DFT results

Ga$_4$PAsSb$_2$ in #82 by DFT (r2SCAN) -> lattice parameter a 5.855 angstrom, length of lattice vector c 11.61 angstrom
Sr$_3$VSi$_2$O$_8$ in #164, Sn substitutional on Si, 1 out of 6 by DFT (r2SCAN) -> lattice parameter a 5.521 angstrom, length of lattice vector c 7.051 angstrom, mean distance between the dopant and its 4 nearest neighbours 1.910 angstrom, relative change in volume per atom 3.118 %
SrMgGe$_3$ (strontium magnesium germanide) in #63 by DFT-PBEsol -> lattice parameter a 4.298 angstrom, lattice parameter b 26.41 angstrom, length of lattice vector c 4.038 angstrom, density 4.779 g cm⁻³, mean NN distance 2.716 angstrom, shortest interatomic distance 2.482 angstrom
In$_5$Ga$_3$Sb$_8$ (indium gallium antimonide) in #1, Si substitutional on Ga (site 3 of 3), 1 out of 6 by DFT (r2SCAN) -> lattice parameter a 4.548 angstrom, lattice parameter b 7.839 angstrom, length of lattice vector c 15.67 angstrom, mean distance between the dopant and its 4 nearest neighbours 2.662 angstrom, relative change in volume per atom 0.300 %
Pt-Cu-Al compound Pt$_3$Cu$_2$Al$_2$ in #160, Ag substitutional on Pt (next to 3 Al, 3 Cu and 6 Pt), with 8.33% silver by DFT (r2SCAN) -> lattice parameter a 2.804 angstrom, length of lattice vector c 43.83 angstrom, mean distance between the dopant and its 12 nearest neighbours 2.766 angstrom, relative change in volume per atom 0.554 %
Cd2HgTe3 in Cm by DFT (r2SCAN) -> lattice parameter a 17.19 angstrom, lattice parameter b 4.636 angstrom, length of lattice vector c 11.06 angstrom
HfPd2Te6 in P-3m1, Sn substituting for Pd, 1 in 8 by r2SCAN+D3(BJ) -> lattice parameter a 4.022 angstrom, length of lattice vector c 17.72 angstrom, mean distance between the dopant and its 6 nearest neighbours 2.902 angstrom, relative change in volume per atom 2.284 %
rock-salt plutonium arsenide by DFT-PBEsol -> lattice parameter a 5.743 angstrom, density 11.19 g cm⁻³, mean NN distance 2.871 angstrom, shortest interatomic distance 2.871 angstrom [lab value: a = 5.856 Å (NaCl type), density = 10.39 g/cm³ (NaCl type, X-ray density, X-ray diffraction)]